First-principles data

With LDA, we obtain for zinc-blende mercury selenide (No. 216) an energy relative to the P63/mmc structure of -110.6 meV/atom.

Calculations on rhombohedral vanadium aluminum carbide (No. 166) with BLYP (remark: doubtful: it includes the strain energy of another functional's geometry) yield an energy relative to the P63/mmc structure of 79.35 meV/atom.